First-principles data

Within r2SCAN with spin–orbit coupling, Al4Ni15Fe [P4/mmm, no. 123] is found to have an orbital magnetic moment of iron with spins along c of 0.050 μB and an orbital moment per Fe atom (M ∥ a) of 0.048 μB.
Within r2SCAN with spin–orbit coupling, FeMnHf2 [P4/mmm, no. 123] is found to have an orbital magnetic moment of hafnium with spins along c of -0.061 μB and an orbital moment per Hf atom (M ∥ a) of -0.064 μB.